Calculated properties

- TaW4MoN6 (space group P3m1), neutral Ta vacancy, 48-atom cell, from the pure elements: DFT-PBEsol (remark: doubtful: a reported test of magnetic order or of stability may not show what is said of it) formation energy 0.05 eV
- Hf<sub>4</sub>TiCN<sub>4</sub> (space group I4/m, no. 87): TASK DOS near E<sub>F</sub> (about ±0.4 eV) 0.305 states/eV per atom
- RbHSeO<sub>4</sub> (space group P1, no. 1), neutral vacant O site (Va<sub>O</sub>) (site 3 of 12), 42-atom cell: DFT-HSE06 calculated largest gap near E<sub>F</sub> 4.601 eV, calculated occupied-unoccupied gap 4.601 eV
- Mg<sub>2</sub>La<sub>3</sub>Au<sub>3</sub>Sn (space group Amm2, no. 38), (010) surface, 6.5 Å film: DFT-HSE06 E<sub>vac</sub> − E<sub>F</sub> 2.87 eV
- NbW<sub>4</sub>Mo (space group C2/m, no. 12), (100) surface, 7.8 Å film: r²SCAN+SOC surface formation energy 3.72 J/m2
- N<sub>2</sub>S<sub>3</sub>Cl<sub>2</sub> (space group P2<sub>1</sub>, no. 4): TASK calculated band gap 2.40 eV
- KInF<sub>3</sub> (space group R-3, no. 148): vdW-DF G<sub>H</sub> 7.23 GPa, modulus of elasticity (Hill average) 20.05 GPa, elastic stiffness c11 53.19 GPa, elastic stiffness c12 31.36 GPa, elastic stiffness c13 18.03 GPa, elastic stiffness c33 36.18 GPa
- Mg4RhAu2Ag (space group R-3m), neutral Rh-on-Mg antisite (next to 3 Ag, 4 Au, 6 Mg and 1 Rh), 32-atom cell: DFT-PBEsol DOS near E<sub>F</sub> (about ±0.4 eV) 0.395 states/eV per atom
- WO3 (space group P4/nmm): DFT-r2SCAN S-wave velocity of the polycrystalline material 3.814 km/s, Θ<sub>D</sub> (elastic) 523.6 K; vs observed: WO3 (phase not stated): Debye temperature = 380 K (1 to 55 K, calorimetric, heat capacity)
- Rb<sub>4</sub>K<sub>4</sub>Ag<sub>4</sub>AsP<sub>3</sub> (space group Cm, no. 8): GAM directionally averaged hole effective mass (harmonic mean) 2.507 m_e
- Cu<sub>2</sub>HgSnS<sub>4</sub> (space group I-42m, no. 121), Ga incorporated on the Sn sublattice (Ga<sub>Sn</sub>), 1 in 4: optB88-vdW calculated occupied-unoccupied gap 0.000 eV
- BiRu<sub>3</sub>O<sub>6</sub> (space group R3, no. 146), neutral H interstitial defect (H<sub>i</sub>), 30-atom cell: DFT-PBEsol DOS near E<sub>F</sub> (about ±0.4 eV) 0.581 states/eV per atom
- Ta<sub>5</sub>Pt (space group C2/m, no. 12), (110) surface, 12.7 Å film: r²SCAN+SOC (remark: doubtful: it includes the strain energy of another functional's geometry) surface formation energy 2.95 J/m2
- Ag2In (space group Pnma), (010) surface, 6.3 Å film: DFT-HSE06 (remark: doubtful: it includes the strain energy of another functional's geometry) surface formation energy 0.76 J/m2
- Ti3Ru2Cu (space group P4/mmm), neutral Ti-on-Cu antisite, 24-atom cell: DFT-r2SCAN mean radial shift ⟨Δr⟩ of the defect's first neighbours (negative if inward) 0.023 Å, displacement d<sub>max</sub> of the most displaced host atom 0.027 Å
- MgZn<sub>3</sub>Sn<sub>2</sub>O<sub>8</sub> (space group C2/m, no. 12), S incorporated on the O sublattice (S<sub>O</sub>) (next to 1 Mg, 2 Sn and 1 Zn), 1 in 16: DFT-PBEsol calculated largest gap near E<sub>F</sub> 1.138 eV, calculated occupied-unoccupied gap 1.138 eV
- Y<sub>2</sub>RhSi<sub>2</sub> (space group C2/m, no. 12), Pt incorporated on the Rh sublattice (Pt<sub>Rh</sub>), 1 in 6: HISS DOS near E<sub>F</sub> (about ±0.4 eV) 0.335 states/eV per atom
- Hf2ZrTiN4 (space group P4/mmm), B substituting for N (next to 4 Hf and 2 Zr), 1 in 16: SOGGA (remark: doubtful: it includes the strain energy of another functional's geometry) substitutional energy 3.02 eV
- CrNbCN (space group P4/mmm, no. 123): DFT-HSE06 DOS near E<sub>F</sub> (about ±0.4 eV) 0.277 states/eV per atom, largest atomic spin magnetic moment 2.822 Bohr magnetons
- B2 PdCu (space group Pm-3m), Ta substituting for Pd, 1 in 16: MACE-MPA-0 (machine-learned potential) substitutional energy -0.06 eV
- Sr2AgO2Br (space group R-3m), (11-20) surface, 6.0 Å film: DFT-PBEsol E<sub>vac</sub> − E<sub>CBM</sub> 1.84 eV
- Rh<sub>3</sub>PtAl<sub>4</sub> (space group P4/mmm, no. 123), (110) surface, 6.2 Å film: r²SCAN+SOC (remark: doubtful: it includes the strain energy of another functional's geometry) surface formation energy 1.89 J/m2
- MgScPt (space group P-62m, no. 189), (10-10) surface, 6.1 Å film: DFT-r2SCAN DOS near E<sub>F</sub> (about ±0.2 eV) 0.764 states/eV per atom
- GdPt<sub>2</sub>Ge<sub>2</sub> (space group P4/nmm, no. 129): DFT-HSE06 net magnetic moment μ 1.48 Bohr magnetons per atom
- MnRhNiAl (space group F-43m, no. 216): DFT-PBEsol DOS near E<sub>F</sub> (about ±0.2 eV) 0.598 states/eV per atom, average v<sub>F</sub> 3.869 10⁵ m/s, spin polarization ratio near the Fermi energy -23.99 %, elastic stiffness c11 184.4 GPa, elastic stiffness c12 192.2 GPa, elastic stiffness c44 120.8 GPa
- Sc<sub>2</sub>AsS (space group R-3m, no. 166), (10-10) surface, 10.8 Å film: DFT-r2SCAN surface formation energy 1.60 J/m2
- Sr<sub>2</sub>AuCu (space group P2<sub>1</sub>/m, no. 11), (100) surface, 11.5 Å film: DFT (LDA) DOS near E<sub>F</sub> (about ±0.2 eV) 0.494 states/eV per atom
- TiMoAlN (space group P-3m1), neutral Al-on-Ti antisite, 32-atom cell: DFT-PBEsol DOS near E<sub>F</sub> (about ±0.4 eV) 0.589 states/eV per atom
- Zn<sub>4</sub>P<sub>2</sub>BrCl (space group I-4, no. 82): DFT-r2SCAN cell volume per atom 22.6 Å^3/atom
- BaRh<sub>2</sub>Sn (space group P6<sub>3</sub>/mmc, no. 194), (10-10) surface, 7.9 Å film: r²SCAN+SOC (remark: doubtful) DOS near E<sub>F</sub> (about ±0.2 eV) 0.810 states/eV per atom
- Ta<sub>7</sub>Mo (space group P2/m, no. 10), Ti incorporated on the Ta sublattice (Ti<sub>Ta</sub>) (site 2 of 4), 1 in 28: rev-vdW-DF2 DOS near E<sub>F</sub> (about ±0.4 eV) 1.241 states/eV per atom
- Pb<sub>5</sub>S<sub>3</sub>SeTe (space group Imm2, no. 44), neutral Se interstitial (Se<sub>i</sub>), 30-atom cell: DD-r²SCANH+SOC calculated largest gap near E<sub>F</sub> 0.539 eV, calculated occupied-unoccupied gap 0.539 eV